Calculated properties

## reaction RuCp2* → Ru(Cp)* + (Cp)* on Ru(10-15)
harmonic transition-state theory on optB88-vdW//rev-vdW-DF2 results
remark: the same calculation in rev-vdW-DF2 missed its lab check on barriers; DFT didn't follow the whole path
log10(k_f/s⁻¹) at 200 °C: 10.1
log10(k_f/s⁻¹) at 300 °C: 10.4
log10(k_f/s⁻¹) at 400 °C: 10.7
log10(k_rev/s⁻¹) at 300 °C, per site at unit coverages: -3.8
log10 γ at 300 °C, γ = reaction probability per gas-surface collision: 0.0

## hydroxylated monoclinic HfO2(-111), with 2.3 terminal OH and 2.3 bridging OH per nm², surface Hf atom (bonded to 7 O; 1.9 Å below the adsorbate-free surface's top heavy atom) beside reacted F2 (split into 2 × F (on Hf)), coverage 0.76 per nm²
HSE06 ΔSCF on r2SCAN+rVV10 geometries results
remark: its lab check passed, but had no case like this; its calibration, in a metal, may not carry over; other products may be lower; less sure for a transition metal in a compound
Hf 4f7/2 XPS peak position on a binding-energy scale zeroed at the adsorbate-free surface's vacuum level and calibrated with one measured line: 21.60 eV

## GaN, substitutional Ge on the N site (Ge_N), spin-polarized, total moment 2 μB at charge state +1 and 1 μB at charge state 0
HSE06 results
remark: such values missed their lab check
PL FWHM (0 K, electron capture, initial charge +1): 0.39 eV
luminescence band width at 0 K for capture of a hole by the defect with charge 0: 0.38 eV

## amorphous multicomponent oxide with In, Ga and Zn cations in a mole ratio of 4:2:3, O atom (bonded to 2 In and 2 Ga; to 1 In and 2 Ga without the defect; 2.36 Å from the defect) at an O vacancy holding two H (charge +2; as one H on metal and a hydroxyl; the missing O was bonded to 3 In; nearest metals In at 2.0 Å, In at 2.2 Å, In at 2.2 Å, Ga at 3.0 Å and Zn at 3.1 Å)
HSE06 on r2SCAN geometries results
remark: such values missed their lab check; a learned potential made the glass
¹⁷O quadrupole coupling constant (C_Q): 2.87 MHz